Calculations on B2PSb (R3m) (+3% biaxial strain in the (11-20) plane) with PBEsol+D3 yield a volume of 15.5 Å³/atom. Calculations on TiCoGe (P63/mmc) with BEEF-vdW yield a volume of 13.5 Å³/atom.